Simulation summary

formula, case, method, remark, "Zn segregation energy relative to the central layer of the film, negative for favorable segregation [eV per Zn]"
a free-standing (101) film of 6 cation layers cut from tetragonal (P42/nmc) ZrO2, "indexed on a 3.6 × 3.6 × 5.2 Å cell, bare, doped with 1 Zn for Zr and 1 O vacancy per 45 Å² cell, dopants in the outermost cation layer", LDA on r2SCAN+rVV10 geometries, the same calculation in r2SCAN+rVV10 missed its lab check; the doped film is only metastable; the doped film is only metastable with the dopants in the middle; includes a rearrangement of a face with the dopants in the middle, -1.398
"t-Hf0.5Zr0.5O2 (101) slab in vacuum (P42/nmc, 6 cation layers)", "indexed on a 3.6 × 3.6 × 5.2 Å cell, Hf and Zr in alternate planes, bare, doped with 1 Zn for Hf and 1 O vacancy per 45 Å² cell, dopants in the outermost cation layer", r2SCAN+rVV10, this method missed its lab check; the doped film is only metastable; the doped film is only metastable with the dopants in the middle; includes a rearrangement of a face with the dopants in the middle, -1.041